First-principles data

At the r2SCAN level, La3AuO6 in P2/m shows an energy above hull (E<sub>hull</sub>) of 0.0 meV/atom, an E<sub>coh</sub> of 6.14 eV/atom, a density ρ of 7.59 g/cc and a SOC-corrected formation energy of -2.928 eV/atom.
According to r2SCAN, trigonal LaGeSbO<sub>6</sub> in P312, #149 has a frequency of the highest phonon mode of 722 1/cm, a maximum ω<sub>LO</sub>(Γ) of 721 1/cm, a first moment of the normalized phonon density of states of 379 1/cm, a θ<sub>D</sub> (from mean phonon frequency) of 728 K, a largest gap in the phonon spectrum of 21 1/cm and a zero-point energy of 70.6 meV/atom.